First-principles data

- ordered Cd0.5Zn0.5S in Pna21, (0 1 0) facet, 11.9 Å thick film: DFT-r2SCAN surface energy 0.45 J/m²
- Fe4Pt4Ni in I4/mmm, (1 0 0) facet, 8.1 Å thick film: PET-OMat-S (machine-learned potential) surface energy 2.22 J/m²
- Nb3Ru in Cmcm, (0 1 0) facet, 9.0 Å thick film: SevenNet-0 (machine-learned potential) surface energy 2.02 J/m²
- TiIrP in P-62m, (10-10) facet, 10.7 Å thick film: vdW-DF2 (remark: doubtful: it includes the strain energy of another functional's geometry) surface energy 1.58 J/m²
- LaSb in P4/mmm, (110) surface, 14.6 Å film: DFT-HSE06 (remark: doubtful: it includes the strain energy of another functional's geometry) surface energy 0.69 J/m²
- K2CuIrH6 in P-3m1, (11-20) facet, 5.6 Å thick film: vdW-DF3-opt1 (remark: doubtful: it includes the strain energy of another functional's geometry) surface energy 0.39 J/m²
- VPt4Pd2 in C2/m, (0 0 1) facet, 12.2 Å thick film: SevenNet-0 (machine-learned potential) surface energy 1.53 J/m²
- GdCd2 in P6/mmm, (11-20) facet, 9.8 Å thick film: SevenNet-0 (machine-learned potential) surface energy 0.62 J/m²
- LaAg3Sb2 in P-3m1, (10-10) facet, 12.0 Å thick film: mBEEF (remark: doubtful: it includes the strain energy of another functional's geometry) surface energy 0.69 J/m²
- La2Au in Pnma, (0 0 1) facet, 14.1 Å thick film: DFT-HSE06 (remark: doubtful: it includes the strain energy of another functional's geometry) surface energy 0.82 J/m²
- WFePt2 in I4/mmm, (1 0 0) facet, 5.7 Å thick film: DFT-HSE06 (remark: doubtful: it includes the strain energy of another functional's geometry) surface energy 2.51 J/m²
- TaPd3 in Pmmn, (1 0 0) facet, 6.8 Å thick film: DFT-r2SCAN surface energy 1.92 J/m²